First-principles data

* SiGe3 [P-4m2], +2.4% biaxial strain in the (001) plane: GGA-PBE (remark: without LO-TO splitting) ω<sub>max</sub>(Γ) 367 1/cm
* Cu2PbSnTe4 [I-4], +2.4% biaxial strain in the (100) plane: GGA-PBEsol cell length c 12.84 angstrom, calculated density 6.241 g/cm3, mean NN distance 2.661 angstrom, shortest Sn–X distance (X in the first shell) 2.870 angstrom, longest Sn–X distance (X = first-shell neighbor) 2.889 angstrom, lattice strain perpendicular to the (100) planes -4.056 %
* WTa [P2/m, #10]: r²SCAN density of electronic states g(E) within roughly 0.2 eV on either side of the Fermi level 0.754 states/eV per atom
* HfO<sub>2</sub> (hafnium(IV) oxide) [P4<sub>2</sub>/nmc, #137], (001) plane strained biaxially by -2.4%: HSE06@PBE calculated minimum direct band gap 6.470 eV [measured: unstrained HfO2 (phase not stated): smallest direct gap = 5.9 eV]